First-principles data

| Formula | Case | Theory | Shortest Hf–As bond length, q = +1 [Å] | off-centre displacement of the Hf atom at charge +1 [Å] | Shortest Hf–As bond length, q = 0 [Å] | off-centre displacement of the Hf atom at charge 0 [Å] |
|---|---|---|---|---|---|---|
| CuAu-I Ga0.5Al0.5As | Hf-on-Al substitution, ordered alloy | DD-RSH-CAM | 2.58 | 0.02 | 2.59 | 0.04 |